Formula & Symmetry & Case & Method & Density of states within about 0.2 eV of the Fermi level [states/eV per atom] \\
\hline
ordered NbSSe$_{0.5}$Te$_{0.5}$ & P3m1, No. 156 & on the lattice of Mo2S2SeTe & DFT (LDA) & 1.085 \\
ordered Hf$_{0.5}$Ti$_{0.5}$TaSi$_{2}$ & R3m, No. 160 & - & vdW-DF-cx & 0.589 \\